We ran r2SCAN on HSE06 geometries on Mn on Hf's site in HfZrO4 (space group Pc) (polar orthorhombic phase, Hf and Zr in alternate (001) planes, charge +1, spin 2, about C1 symmetry, nucleus: Mn with 6 O at 1.87 to 1.99 Å, part of the defect and with the most spin) (remark: a state with opposed spins is lower; the ground state is unsure) and found that its net spin on the atom (in its Voronoi cell) is 2.843 electrons. We ran HSE06 on Ti_Hf in ferroelectric orthorhombic HfO2 (charge +1, spin 1/2, about C1 symmetry, nucleus: Hf with 7 O at 2.09 to 2.23 Å, 2.13 Å from the atom with the most spin) (remark: a lower, rearranged state exists; the electron may be partly the host's own) and found that its net spin on the atom (in its Voronoi cell) is -0.008 electrons, its net p spin on the atom (in its PAW sphere) is -0.001 electrons and its net d spin on the atom (in its PAW sphere) is -0.007 electrons. We ran r2SCAN on HSE06 geometries on the Sc_Si–Al_Si center in 4H-SiC (space group P63mc) (4H polytype, charge -1, spin 1/2, on the hexagonal site of Si and the quasi-cubic site of Si, about Cs symmetry, nucleus: Si with 4 C at 1.83 to 1.88 Å, 1.83 Å from the atom with the most spin, mean of 2 alike) and found that its net spin on the atom (in its Voronoi cell) is 0.000 electrons.